Relaxed structures from a DFT study of Au on Ga's site at the Ga core of the 30° Shockley partial in GaAs (F-43m)

They can include metastable forms and reference structures, such as a clean host or a free molecule. Learned potentials proposed many of the starting structures, and made any amorphous part.

The defect in the dipole's cell (As288AuGa287, charge -1, net moment 1 μB), relaxed in r2SCAN:
576
Lattice="21.4436 -19.6645 0.9696 20.3312 19.6645 -0.8532 0 0 16.0337" pbc="T T T"
As 12.494 9.424 -0.382
Ga 28.723 10.22 -0.283
As 17.197 6.13 -0.193
As 24.152 6.116 -0.155
Ga 19.518 6.938 -0.157
Ga 26.458 6.931 -0.204
As 19.492 9.39 -0.169
As 26.427 9.383 -0.209
Ga 14.831 10.231 -0.248
Ga 21.807 10.204 -0.16
As 14.857 12.693 -0.234
Ga 24.219 3.663 -0.102
As 21.809 12.658 -0.123
Ga 17.193 13.489 -0.134
Ga 24.117 13.475 -0.149
As 24.141 15.93 -0.072
Ga 15.213 0.414 0.047
As 17.297 15.941 -0.015
Ga 19.611 16.775 0
As 12.968 -0.457 0.139
Ga 26.854 -2.864 0.221
As 31.664 -3.566 0.342
Ga 12.986 -2.918 0.286
Ga 10.729 -6.308 0.472
Ga 31.637 -6.043 0.46
As 10.757 -3.898 0.477
As 8.392 -7.01 0.598
Ga 6.102 -2.902 0.722
Ga 34.035 -2.796 0.835
As 6.141 -0.427 0.862
Ga 3.902 0.442 0.972
As 41.233 -0.424 1.113
Ga 38.941 0.413 1.174
As 4.218 2.885 1.207
As 34.18 -0.358 1.312
Ga 6.579 3.69 1.266
As 6.636 6.148 1.364
Ga 34.487 3.756 1.534
Ga 8.981 6.939 1.548
As 34.522 6.197 1.553
Ga 11.332 10.267 1.599
As 11.425 2.811 1.677
As 32.189 2.996 1.685
As 13.688 6.135 1.708
Ga 29.905 6.997 1.682
As 29.889 9.436 1.701
As 9.583 -0.622 1.765
Ga 13.741 3.679 1.789
As 27.62 6.13 1.793
Ga 16.018 6.947 1.794
Ga 22.994 6.931 1.849
As 16.002 9.402 1.769
As 22.964 9.383 1.84
Ga 18.329 10.21 1.833
Ga 25.273 10.197 1.804
As 25.266 12.649 1.836
As 18.433 2.85 1.901
As 25.379 2.85 1.908
Ga 20.746 3.665 1.913
Ga 27.678 3.672 1.851
As 20.682 6.117 1.855
As 18.346 12.664 1.872
Ga 20.665 13.483 1.894
As 23.215 -0.425 2.041
As 30.049 -0.408 1.95
Ga 25.518 0.396 2.003
As 20.73 15.938 1.993
Ga 23.038 16.772 1.968
As 16.275 -0.418 2.108
Ga 11.765 0.398 2.072
Ga 18.574 0.403 2.061
As 18.733 -16.787 2.226
Ga 21.042 -15.959 2.186
As 21.037 -3.689 2.184
Ga 16.404 -2.87 2.212
Ga 23.35 -2.876 2.183
As 21.106 -13.503 2.256
Ga 16.496 -12.672 2.322
Ga 23.425 -12.684 2.262
As 16.499 -10.221 2.34
As 23.45 -10.228 2.286
Ga 18.808 -9.408 2.293
Ga 25.775 -9.412 2.324
As 18.785 -6.956 2.272
As 25.769 -6.956 2.294
Ga 21.098 -6.141 2.252
As 14.113 -3.706 2.306
As 28.06 -3.676 2.262
Ga 30.393 -2.825 2.279
Ga 14.153 -6.161 2.353
Ga 28.099 -6.131 2.357
Ga 9.557 -3.011 2.409
Ga 32.18 0.651 2.385
As 30.451 -10.251 2.47
Ga 11.874 -9.444 2.474
As 11.859 -7 2.499
As 32.797 -6.924 2.509
Ga 7.235 -6.203 2.617
Ga 35.143 -6.142 2.736
As 7.254 -3.758 2.671
Ga 7.494 0.415 2.748
As 35.199 -3.687 2.841
Ga 37.555 -2.893 2.947
As 2.837 -0.427 2.983
Ga 0.551 0.417 3.048
As 37.794 -0.437 3.162
Ga 35.507 0.357 3.279
As 7.794 2.829 3.258
As 35.615 2.852 3.483
Ga 10.167 3.591 3.603
As 10.162 6.075 3.585
Ga 33.375 6.988 3.577
As 12.494 9.408 3.633
Ga 31.083 3.841 3.699
As 31.047 6.258 3.688
Ga 12.492 6.936 3.688
Ga 28.735 10.221 3.725
As 14.924 2.853 3.837
As 28.839 2.855 3.843
As 17.193 6.116 3.811
Ga 26.465 6.943 3.802
As 19.494 9.386 3.837
As 26.432 9.395 3.799
Ga 14.83 10.218 3.761
Ga 21.811 10.204 3.848
As 14.85 12.678 3.785
As 21.915 2.849 3.928
Ga 17.254 3.665 3.884
Ga 24.219 3.665 3.905
As 24.159 6.12 3.852
Ga 19.514 6.932 3.851
As 21.824 12.66 3.883
Ga 17.182 13.484 3.878
Ga 24.134 13.483 3.858
As 24.193 15.942 3.937
As 26.626 -0.427 4.049
Ga 22.058 0.398 4.035
Ga 28.916 0.371 3.976
As 17.239 15.939 3.985
Ga 19.565 16.769 4.003
As 19.763 -0.422 4.057
Ga 15.054 0.409 4.081
As 22.184 -16.785 4.184
Ga 17.575 -15.969 4.248
Ga 24.51 -15.954 4.19
As 17.57 -3.693 4.213
As 24.53 -3.694 4.206
Ga 19.87 -2.873 4.176
Ga 26.854 -2.872 4.234
As 12.73 -0.436 4.196
As 17.637 -13.509 4.309
As 24.583 -13.499 4.27
Ga 19.946 -12.688 4.269
Ga 26.914 -12.683 4.328
As 19.962 -10.23 4.293
As 26.95 -10.222 4.343
Ga 22.279 -9.414 4.286
As 15.324 -6.967 4.342
As 22.263 -6.959 4.264
Ga 17.626 -6.145 4.278
Ga 24.585 -6.147 4.283
Ga 12.938 -2.886 4.299
As 13.046 -10.241 4.447
Ga 15.346 -9.416 4.357
Ga 29.286 -9.402 4.447
As 29.3 -6.93 4.391
As 31.661 -3.582 4.376
Ga 10.67 -6.144 4.491
Ga 31.635 -6.063 4.479
As 10.636 -3.664 4.502
As 8.383 -6.995 4.608
Ga 6.176 -2.903 4.726
As 6.417 -0.439 4.82
Ga 34.044 -2.854 4.853
Ga 4.088 0.415 4.946
Ga 32.253 0.641 4.869
As 41.152 -0.43 5.14
Ga 38.86 0.404 5.223
As 4.247 2.871 5.207
As 34.373 -0.441 5.307
Ga 6.593 3.678 5.261
As 6.644 6.138 5.362
Ga 34.508 3.739 5.509
As 32.223 2.968 5.649
As 34.531 6.184 5.558
Ga 8.985 6.933 5.55
Ga 11.329 10.258 5.611
As 11.382 2.785 5.709
As 13.676 6.111 5.723
Ga 29.902 6.998 5.719
As 29.887 9.437 5.72
Ga 13.721 3.65 5.807
Ga 27.671 3.675 5.829
As 27.615 6.133 5.8
Ga 16.013 6.922 5.797
As 16.006 9.373 5.766
As 22.961 9.381 5.849
Ga 18.328 10.2 5.837
Ga 25.269 10.193 5.815
As 30.236 -0.359 5.948
As 25.373 2.85 5.915
As 18.436 2.853 5.909
Ga 20.748 3.666 5.921
As 20.681 6.118 5.863
Ga 22.994 6.929 5.855
As 25.259 12.643 5.852
As 18.351 12.654 5.871
Ga 20.667 13.48 5.894
Ga 18.591 0.404 6.034
Ga 25.483 0.395 6.041
As 20.726 15.936 5.978
Ga 23.037 16.777 5.954
As 16.299 -0.423 6.055
As 23.189 -0.428 6.066
As 18.711 -16.795 6.239
Ga 21.025 -15.963 6.199
As 21.028 -3.692 6.193
Ga 16.406 -2.875 6.206
Ga 23.338 -2.879 6.186
As 21.097 -13.506 6.267
Ga 16.499 -12.675 6.33
Ga 23.416 -12.681 6.272
As 23.446 -10.225 6.294
Ga 18.807 -9.411 6.303
Ga 25.773 -9.409 6.335
As 18.781 -6.958 6.285
As 25.772 -6.951 6.303
Ga 14.158 -6.165 6.348
Ga 21.093 -6.145 6.262
As 14.115 -3.712 6.284
As 28.071 -3.661 6.271
Ga 30.407 -2.795 6.307
Ga 11.623 0.385 6.269
As 16.499 -10.224 6.353
As 11.862 -7.006 6.441
Ga 28.104 -6.122 6.369
As 30.449 -10.258 6.478
Ga 11.874 -9.448 6.45
As 32.789 -6.934 6.527
Ga 7.228 -6.215 6.637
Ga 9.525 -3.009 6.628
As 7.229 -3.775 6.72
Ga 35.135 -6.156 6.758
As 35.169 -3.702 6.876
As 2.867 -0.42 6.921
Ga 7.349 0.434 6.949
Ga 37.52 -2.896 6.971
Ga 0.571 0.413 7.007
As 37.698 -0.433 7.22
As 9.515 -0.616 7.257
As 7.755 2.853 7.287
Ga 35.395 0.414 7.385
As 35.59 2.881 7.506
Ga 10.145 3.605 7.626
As 10.152 6.082 7.598
Ga 33.37 6.982 7.582
As 12.493 9.402 7.642
Ga 31.087 3.714 7.692
As 31.067 6.171 7.687
Ga 12.486 6.934 7.697
Ga 28.721 10.221 7.734
As 14.946 2.852 7.846
As 28.81 2.877 7.84
As 17.195 6.128 7.825
Ga 26.456 6.931 7.812
As 19.49 9.389 7.849
As 26.425 9.383 7.809
Ga 14.839 10.185 7.756
As 14.875 12.628 7.765
Ga 29.004 0.431 7.922
As 21.911 2.845 7.939
Ga 17.26 3.679 7.892
Ga 24.217 3.663 7.915
As 24.15 6.116 7.862
Ga 19.516 6.937 7.86
Ga 21.806 10.203 7.857
As 21.808 12.657 7.894
Ga 17.191 13.477 7.874
Ga 24.116 13.474 7.868
As 24.141 15.928 7.945
As 26.695 -0.416 8.024
As 17.257 15.93 7.977
Ga 19.581 16.767 8
As 19.72 -0.421 8.074
Ga 15.212 0.414 8.065
Ga 22.022 0.393 8.053
As 22.186 -16.79 8.184
Ga 24.514 -15.96 8.187
As 17.555 -3.69 8.224
As 24.516 -3.692 8.204
Ga 19.86 -2.872 8.186
Ga 26.831 -2.867 8.224
As 12.967 -0.457 8.156
Ga 17.568 -15.977 8.267
As 17.631 -13.515 8.321
As 24.582 -13.505 8.269
Ga 19.94 -12.692 8.281
Ga 26.916 -12.697 8.33
As 19.961 -10.235 8.302
As 26.947 -10.234 8.35
Ga 22.277 -9.416 8.296
As 22.262 -6.962 8.271
Ga 17.614 -6.144 8.288
Ga 24.582 -6.146 8.288
Ga 12.986 -2.918 8.304
Ga 15.333 -9.418 8.366
As 15.308 -6.964 8.354
As 29.29 -6.939 8.402
As 31.627 -3.588 8.401
As 13.025 -10.229 8.455
Ga 29.28 -9.41 8.456
Ga 10.728 -6.307 8.491
Ga 31.624 -6.067 8.496
As 10.758 -3.898 8.496
As 8.391 -7.009 8.616
Ga 6.101 -2.902 8.74
Ga 34.005 -2.859 8.91
As 6.139 -0.428 8.879
Ga 3.899 0.439 8.988
As 41.209 -0.432 9.13
Ga 38.906 0.387 9.21
As 4.216 2.882 9.225
Ga 6.577 3.687 9.283
As 34.172 -0.414 9.356
As 6.632 6.142 9.382
Ga 34.483 3.721 9.552
As 34.522 6.171 9.568
Ga 8.978 6.932 9.565
Ga 11.324 10.261 9.617
As 11.425 2.81 9.696
As 32.185 2.963 9.705
As 13.688 6.132 9.73
Ga 29.906 6.993 9.693
As 29.889 9.433 9.714
As 9.582 -0.622 9.783
Ga 13.741 3.678 9.808
As 27.619 6.13 9.807
Ga 16.018 6.945 9.815
As 16.001 9.398 9.792
Ga 18.326 10.212 9.85
Ga 25.271 10.197 9.822
As 25.379 2.848 9.922
As 18.432 2.853 9.92
Ga 20.745 3.666 9.931
Ga 27.677 3.672 9.866
As 20.68 6.118 9.873
Ga 22.993 6.931 9.867
As 22.962 9.384 9.858
As 25.264 12.649 9.853
As 18.341 12.666 9.888
Ga 20.659 13.483 9.909
As 30.04 -0.423 9.972
Ga 25.516 0.393 10.017
As 20.715 15.938 9.996
Ga 23.026 16.77 9.978
As 16.275 -0.417 10.126
As 23.213 -0.426 10.055
Ga 11.765 0.397 10.09
Ga 18.574 0.405 10.08
As 18.718 -16.807 10.247
Ga 21.028 -15.971 10.204
As 21.034 -3.692 10.199
Ga 16.406 -2.87 10.23
Ga 23.346 -2.878 10.196
As 21.097 -13.514 10.274
Ga 16.49 -12.681 10.339
Ga 23.416 -12.693 10.279
As 23.44 -10.237 10.303
Ga 18.804 -9.413 10.309
Ga 25.764 -9.422 10.341
As 18.783 -6.96 10.289
As 25.752 -6.968 10.309
Ga 21.095 -6.145 10.268
As 14.114 -3.706 10.323
As 27.995 -3.691 10.26
Ga 30.308 -2.853 10.319
As 16.496 -10.229 10.357
Ga 14.153 -6.161 10.37
Ga 28.076 -6.143 10.376
Ga 9.556 -3.01 10.427
Ga 32.178 0.617 10.439
As 30.445 -10.26 10.489
Ga 11.874 -9.445 10.489
As 11.86 -7.001 10.516
As 32.795 -6.938 10.53
Ga 7.233 -6.203 10.634
Ga 35.161 -6.191 10.711
As 7.252 -3.758 10.689
Ga 7.493 0.415 10.765
As 35.186 -3.788 10.851
Ga 37.503 -2.942 10.96
As 2.831 -0.428 10.997
Ga 0.542 0.411 11.062
As 37.767 -0.476 11.198
As 7.794 2.829 11.275
Ga 35.473 0.299 11.365
As 35.605 2.823 11.51
Ga 10.168 3.592 11.621
As 10.163 6.076 11.603
Ga 33.376 6.982 11.587
Ga 31.078 3.842 11.708
As 31.046 6.258 11.698
Ga 12.492 6.942 11.707
As 12.494 9.414 11.651
Ga 28.735 10.22 11.739
As 17.19 6.122 11.836
Ga 26.465 6.942 11.817
As 26.432 9.395 11.815
Ga 14.829 10.229 11.785
As 14.848 12.685 11.801
As 21.916 2.848 11.945
As 14.925 2.854 11.856
As 28.835 2.856 11.857
Ga 17.253 3.67 11.905
Ga 24.22 3.664 11.922
As 24.159 6.119 11.869
Ga 19.513 6.936 11.87
As 19.491 9.39 11.856
Ga 21.807 10.207 11.866
As 21.818 12.663 11.901
Ga 17.178 13.489 11.898
Ga 24.13 13.484 11.875
As 24.185 15.944 11.949
Ga 28.909 0.373 11.988
As 17.238 15.942 12
Ga 19.559 16.767 12.012
As 19.764 -0.422 12.074
As 26.62 -0.429 12.064
Ga 15.055 0.41 12.099
Ga 22.06 0.397 12.052
As 22.179 -16.791 12.199
Ga 24.505 -15.958 12.205
As 17.573 -3.694 12.231
As 24.516 -3.698 12.225
Ga 19.874 -2.874 12.195
As 12.731 -0.436 12.213
Ga 17.56 -15.979 12.267
As 17.631 -13.516 12.326
As 24.578 -13.504 12.286
Ga 19.94 -12.693 12.287
Ga 26.909 -12.688 12.345
As 19.958 -10.234 12.31
Ga 22.275 -9.417 12.304
As 22.258 -6.963 12.282
Ga 24.579 -6.151 12.301
Ga 17.627 -6.146 12.295
As 31.603 -3.56 12.314
Ga 12.939 -2.885 12.316
Ga 26.836 -2.876 12.252
As 26.942 -10.23 12.359
Ga 15.345 -9.417 12.372
As 15.324 -6.968 12.359
As 29.286 -6.94 12.4
As 13.046 -10.245 12.46
Ga 29.274 -9.405 12.463
Ga 10.67 -6.144 12.507
Ga 31.605 -6.014 12.464
As 10.637 -3.664 12.519
As 8.383 -6.995 12.623
Ga 6.17 -2.903 12.741
As 6.416 -0.438 12.836
Au 34.002 -2.873 12.878
Ga 32.254 0.662 12.932
Ga 4.088 0.415 12.959
As 41.153 -0.431 13.157
Ga 38.859 0.398 13.237
As 4.248 2.873 13.222
Ga 6.595 3.681 13.277
As 34.328 -0.415 13.426
As 6.648 6.143 13.377
Ga 34.504 3.746 13.522
As 34.53 6.19 13.573
Ga 8.989 6.945 13.566
Ga 11.334 10.299 13.618
As 11.383 2.788 13.726
As 32.21 2.999 13.671
As 13.676 6.117 13.741
Ga 29.902 6.999 13.731
As 29.888 9.438 13.734
Ga 13.721 3.654 13.825
Ga 27.671 3.676 13.846
As 27.616 6.133 13.817
Ga 16.01 6.938 13.823
As 15.999 9.394 13.798
Ga 25.27 10.193 13.831
As 25.374 2.849 13.932
As 18.438 2.853 13.926
Ga 20.75 3.666 13.938
As 20.683 6.118 13.88
Ga 22.995 6.93 13.872
As 22.961 9.382 13.865
Ga 18.326 10.207 13.858
As 25.258 12.644 13.867
As 18.347 12.661 13.893
Ga 20.664 13.484 13.914
As 30.223 -0.353 13.958
As 20.723 15.941 13.995
Ga 23.035 16.778 13.971
As 16.3 -0.423 14.072
As 23.19 -0.428 14.085
Ga 18.593 0.404 14.051
Ga 25.483 0.394 14.057
Ga 21.024 -15.962 14.213
As 21.033 -3.692 14.215
Ga 16.408 -2.875 14.223
Ga 23.344 -2.879 14.211
As 18.712 -16.796 14.252
As 21.097 -13.505 14.283
Ga 16.498 -12.671 14.344
Ga 23.416 -12.68 14.289
As 23.446 -10.224 14.312
Ga 18.808 -9.409 14.32
As 18.783 -6.956 14.303
As 25.772 -6.95 14.32
Ga 21.095 -6.144 14.281
As 14.117 -3.711 14.301
As 28.06 -3.657 14.289
Ga 30.403 -2.797 14.26
Ga 11.623 0.387 14.287
As 16.5 -10.22 14.369
Ga 25.773 -9.407 14.351
Ga 14.159 -6.165 14.364
Ga 28.103 -6.116 14.377
As 30.457 -10.244 14.491
Ga 11.875 -9.448 14.463
As 11.863 -7.006 14.456
As 32.795 -6.886 14.515
Ga 9.523 -3.009 14.643
Ga 7.228 -6.215 14.653
As 7.226 -3.775 14.734
Ga 35.14 -6.08 14.754
As 35.269 -3.624 14.907
As 2.873 -0.419 14.936
Ga 37.583 -2.871 15.019
Ga 0.581 0.417 15.017
Ga 7.35 0.436 14.965
As 37.709 -0.405 15.247
As 9.515 -0.615 15.272
As 7.757 2.856 15.304
Ga 35.413 0.493 15.384
As 35.606 2.938 15.531
Ga 10.147 3.612 15.642
As 10.155 6.091 15.613
Ga 33.369 6.991 15.595
Ga 31.078 3.737 15.707
As 31.064 6.188 15.707
Ga 12.488 6.95 15.711
Ga 29 0.432 15.926
As 14.947 2.852 15.862
As 28.81 2.88 15.86
Ga 17.261 3.68 15.908
As 26.696 -0.414 16.046
As 21.912 2.845 15.956
As 19.721 -0.421 16.091
Ga 22.024 0.393 16.071
As 22.191 -16.786 16.197
Ga 24.518 -15.956 16.202
As 17.556 -3.688 16.241
As 24.532 -3.687 16.234
Ga 19.862 -2.872 16.205
Ga 17.586 -15.952 16.28
As 17.641 -13.496 16.336
As 24.587 -13.5 16.285
Ga 19.949 -12.681 16.297
Ga 26.921 -12.69 16.345
As 19.967 -10.225 16.32
Ga 22.283 -9.41 16.314
As 22.269 -6.956 16.29
Ga 17.616 -6.142 16.305
Ga 24.591 -6.141 16.308
As 26.953 -10.227 16.365
Ga 15.334 -9.415 16.382
As 15.309 -6.962 16.371
As 29.302 -6.925 16.412
As 13.025 -10.222 16.47
Ga 29.287 -9.397 16.467
